First-principles data

Bi2ScAg2Li (C2/m, no. 12) by DFT-LDA (remark: doubtful: it includes the strain energy of another functional's geometry) => enthalpy of mixing ΔH_mix from the P-3m1 end members Li3ScBi2 and Ag3ScBi2 -17.95 meV/atom
Bi2ScAgLi2 (Cm, no. 8) by r2SCAN meta-GGA (remark: doubtful: it includes the strain energy of another functional's geometry) => enthalpy of mixing ΔH_mix from the P-3m1 end members Li3ScBi2 and Ag3ScBi2 -14.03 meV/atom